Simulation summary

## YScAl2Ge2 [Pm]
HSE06 results
density of states within about 0.4 eV of the Fermi energy: 0.258 states/eV per atom
maximum phonon frequency at Γ (simulation cell): 336.7 cm⁻¹
ScAlGe–YAlGe mixing energy (Cmcm endmembers as reference): 16.77 meV atom⁻¹

## LaYNb4Ru6 [I4/mmm]
LDA (VWN) results
density of states within about 0.4 eV of the Fermi energy: 0.743 states/eV per atom